Calculations on the elementary step Ru(CH$_2$CHCHCH$_2$)* + * → Ru* + CH$_2$CHCHCH$_2$* on Ru(10$\bar{1}$1) with RPBE//rev-vdW-DF2 yield an activation barrier relative to the adsorbed reactant of 0.48 eV. With r2SCAN+rVV10//rev-vdW-DF2, we obtain for SiH$_2$F* → SiH$_2$* + F* on Mo(110) (remark: the same calculation in rev-vdW-DF2 missed its lab check) an activation barrier relative to the adsorbed reactant of 0.86 eV. Calculations on the reaction Al(N(CH3)2)2(Me-amd)* → Al(N(CH3)2)2* + Me-amd* on Al-terminated RuAl(100) (Me-amd: N,N'-dimethylacetamidinate) with r2SCAN+rVV10//rev-vdW-DF2 (remark: the same calculation in rev-vdW-DF2 missed its lab check; the saddle is mainly another motion than the bond's breaking) yield an activation barrier relative to the adsorbed reactant of 0.91 eV and an E$_{TS}$ relative to the gas-phase reactant of -2.11 eV. Calculations on the reaction NH3* → NH2* + H* on Al/Ni-terminated NiAl(110) with optB88-vdW//rev-vdW-DF2 (remark: the same calculation in rev-vdW-DF2 missed its lab check) yield an activation barrier relative to the adsorbed reactant of 1.14 eV and an E$_{TS}$ relative to the gas-phase reactant of 0.25 eV.